DFT results

DFT (r2SCAN) gives tantalum iridium carbide (Ta₄IrC₂) (space group Cmcm, no. 63) a lattice parameter a of 3.152 angstrom, a b lattice parameter of 10.86 angstrom and a unit-cell parameter c of 11.36 angstrom.

DFT (r2SCAN) gives W2Ir9Pt (space group P4/mmm) a lattice parameter a of 3.874 angstrom and a unit-cell parameter c of 11.60 angstrom.

DFT (r2SCAN) gives Ni2AgTe3 (space group P-3m1) a lattice parameter a of 7.631 angstrom and a unit-cell parameter c of 5.265 angstrom.

DFT (r2SCAN) predicts that LaIrGe (space group P63/mmc) has a lattice parameter a of 4.256 angstrom, a unit-cell parameter c of 8.613 angstrom, a density of 9.926 g/cc, an average nearest-neighbor distance of 2.727 angstrom and a smallest interatomic separation of 2.457 angstrom.